DFT results

HSE06 gives orthorhombic AgTlSe (Pnma) (biaxially strained by -2.4% in the (010) plane, cell otherwise fixed) a calculated bandgap energy of 1.04 eV.
PBEsol gives monoclinic Ca6STeSe4 (C2/m) a calculated bandgap energy of 1.72 eV.
HSE03 gives Sr2AlAsO6 (Fm-3m) a calculated bandgap energy of 2.98 eV.
r2SCAN predicts that hexagonal RbBrF2 (P6_3/mmc) (under biaxial strain of -1% in the (0001) plane) has a calculated bandgap energy of 3.36 eV.
AK13 predicts that monoclinic BiRhI6 (C2) (uniaxial [100] strain of -2.25%) has a calculated bandgap energy of 1.40 eV.
HSE06 gives W3Pt6CoCu2 (Cmmm) a calculated bandgap energy of 0.00 eV.
rVV10 predicts that monoclinic HfZrS4 (P2/m) (uniaxial [010] strain of -2%) has a calculated bandgap energy of 0.76 eV.
AM05 predicts that Nb4Li3 (P6/mmm) has a calculated bandgap energy of 0.00 eV.
HSE06 predicts that orthorhombic Lu3TaO7 (C222_1) has a calculated bandgap energy of 5.11 eV.
rVV10 gives rhombohedral Pb2SnBr6 (R-3m) (pressure: 2 GPa) a calculated bandgap energy of 1.87 eV.
rev-vdW-DF2 predicts that Sr2CaSbBr2Cl (P4/mmm) has a calculated bandgap energy of 1.60 eV.
r2SCAN+rVV10 gives BaNiCl6 (R-3m) a calculated bandgap energy of 0.16 eV.
HSE06+D3(BJ) predicts that Sb4Te4I3Cl (Cm) has a calculated bandgap energy of 1.06 eV.
PBEsol+DMFT gives cubic TaMoW2 (Fm-3m) (cell parameters taken from TaNbW2) a calculated bandgap energy of 0.00 eV.
HSE03 predicts that rhombohedral GaAlN2 (R-3m) has a calculated bandgap energy of 3.50 eV.
TASK gives rhombohedral Mg2CdZnTe4 (R3m) a calculated bandgap energy of 0.15 eV.
BEEF-vdW predicts that triclinic LiSe5S3 (P1) has a calculated bandgap energy of 0.00 eV.
PBEsol gives orthorhombic La2PtNiZn4 (Amm2) (cell parameters taken from La2PtAuZn4) a calculated bandgap energy of 0.00 eV.
HSE06 predicts that trigonal GaB2P2Sb (P3m1) (pressure: 5 GPa) has a calculated bandgap energy of 0.75 eV.
DD-r2SCANH gives rhombohedral YScIn2N4 (R-3m) (uniaxial [0001] strain of +1.6%) a calculated bandgap energy of 3.07 eV.
HISS predicts that HfAuCuIn (F-43m) (on the lattice of HfPdCuIn) has a calculated bandgap energy of 0.00 eV.
HSE06 gives cubic Fe3Ge (Fm-3m) (uniaxial strain ∥ [111]: +2.4%, transverse dimensions constant) a calculated bandgap energy of 0.00 eV.
HSE06+D3(BJ) gives rhombohedral Pt3Te4Se2 (R3) a calculated bandgap energy of 0.00 eV.
HSE06 gives cubic Ni6Cu2C (Fm-3m) a calculated bandgap energy of 0.00 eV.